Simulation summary

dried amorphous SiO2, with strained, exposed Si and 1.4 free OH per nm², SiH4 adsorbed, 1.45 nm² cell, gas at 10 Pa / transition-state theory on optB88-vdW//r²SCAN+rVV10 (remark: not checked against measurements; one patch of a glass that a learned potential made; the slab has a lower form) / log10 of the equilibrium fractional coverage by the intact molecule, ignoring reactions (250 °C) -6.3